First-principles data

crystal; space group; method; result
VW₃CN₃; Amm2, orthorhombic; DFT-HSE06; calculated band gap 0.00 eV
In₂PbBr₆; R3, rhombohedral; HSE06+D3; calculated direct gap E_g,dir 2.864 eV
ordered Na₀.₅Li₁.₅S; P4̄m2, tetragonal; DFT-r2SCAN; "average lattice thermal conductivity at 300 K 2.574 W/(m K); κ_L perpendicular to c at 300 K 2.906 W/(m K); κ_L along the c axis at 300 K 1.908 W/(m K); mean κ_lat of the monoisotopic crystal at T = 300 K 2.597 W/(m K)"
Cs₂SiGeH₆; Pm, monoclinic; DFT-r2SCAN; static relative permittivity 6.1
PtSi (platinum silicide); P4/nmm, tetragonal; TM; average DOS within approximately ±0.4 eV of the Fermi level 0.152 states/eV per atom
PdSnSb; F-43m; PET-OMat-S (machine-learned potential); lowest optical phonon frequency at Γ (imaginary shown as negative) 103.3 cm⁻¹
AgZn₂AlS₄; I4̄2m, tetragonal; DFT-PBEsol; "lowest optical phonon frequency at Γ (imaginary shown as negative) 57.38 cm⁻¹; average electronic part of the relative permittivity 6.189; static refractive index n(0) averaged over directions 2.488; n_e − n_o -0.022"
CuS (copper monosulfide); Fm3̄m, cubic; BLYP; calculated band gap 0.00 eV